{"formula": "HfSnS2Se2", "sg": "P2/m", "case": "neutral S-on-Sn antisite, 24-atom cell, from the pure elements", "xc": "PBE+D3(BJ)", "defect formation energy [eV]": 2.28}
{"formula": "GaAl2As3", "sg": "P3m1", "case": "neutral As vacancy (next to 3 Al and 1 Ga), 24-atom cell, from the pure elements", "xc": "rSCAN", "remark": "doubtful: it includes the strain energy of another functional's geometry", "defect formation energy [eV]": 4.21}
{"formula": "Mg2TiSiO6", "sg": "Cm", "case": "neutral oxygen vacancy (V_O) (next to 1 Si), 30-atom simulation cell, with respect to the elemental phases", "xc": "GGA-PBEsol", "remark": "doubtful: it includes the strain energy of another functional's geometry", "defect formation energy [eV]": 5.79}
{"formula": "CsHgF3", "sg": "P4/mmm", "case": "neutral F vacancy (site 1 of 2), under +2% of biaxial strain in the (001) plane, 30-atom cell, from the pure elements", "xc": "GGA-PBE", "defect formation energy [eV]": 2.83}
{"formula": "ordered Si0.5Ge0.5", "sg": "R3m", "case": "neutral germanium vacancy (V_Ge) (next to 1 Ge and 3 Si), Ge-rich case, periodic cell with 32 atoms", "xc": "GGA-PBE", "remark": "doubtful", "defect formation energy [eV]": 2.96}
{"formula": "MgZn3O4", "sg": "R3m", "case": "neutral Zn-on-Mg antisite, 32-atom cell, from the pure elements", "xc": "optB88-vdW", "remark": "doubtful: it includes the strain energy of another functional's geometry", "defect formation energy [eV]": 2.41}
{"formula": "CsCl-type IrGa", "sg": "Pm-3m", "case": "neutral gallium on the iridium site (Ga_Ir), Ir-rich case, periodic cell with 32 atoms", "xc": "GGA-PBE", "remark": "doubtful: it includes the strain energy of another functional's geometry", "defect formation energy [eV]": 2.84}
{"formula": "Si2GeC", "sg": "P1", "case": "neutral carbon on the silicon site (C_Si) (site 4 of 6), 36-atom simulation cell, with respect to the elemental phases", "xc": "MS2", "remark": "doubtful: it includes the strain energy of another functional's geometry", "defect formation energy [eV]": 3.05}
{"formula": "CuP2", "sg": "P2_1/c", "case": "neutral copper self-interstitial (Cu_i), P-rich case, periodic cell with 24 atoms", "xc": "GGA-PBE", "defect formation energy [eV]": 2.01}
{"formula": "MgCd2ZnS4", "sg": "P3m1", "case": "neutral Cd-on-Zn antisite, under +0.5% of biaxial strain in the (0001) plane, 32-atom cell, from the pure elements", "xc": "SevenNet-0 (machine-learned potential)", "defect formation energy [eV]": 0.29}
{"formula": "ordered Sn1.5Ge0.5SiN4", "sg": "Pm", "case": "neutral germanium on the silicon site (Ge_Si) (site 2 of 2), 28-atom simulation cell, with respect to the elemental phases", "xc": "PET-OMat-S (machine-learned potential)", "defect formation energy [eV]": 2.06}
{"formula": "Ni4SiGe3", "sg": "Pm", "case": "neutral Ni vacancy (site 4 of 4), 32-atom cell, from the pure elements", "xc": "r2SCAN meta-GGA", "remark": "doubtful: it includes the strain energy of another functional's geometry", "defect formation energy [eV]": 1.30}